{"formula": "Ir(CH3C(O)CC(CH3)O) on the Ir(211) surface", "xc": "rev-vdW-DF2", "shortest adsorbate-surface Ir-Ir bond length [angstrom]": 2.54, "shortest O–Ir bond length between adsorbate and surface [angstrom]": 2.05, "shortest C–Ir bond length between adsorbate and surface [angstrom]": 2.08, "largest C-C bond length inside the adsorbate [angstrom]": 1.52, "longest C-O bond length in the adsorbate [angstrom]": 1.41, "intramolecular Ir–O bond length of the adsorbed species [angstrom]": 1.91}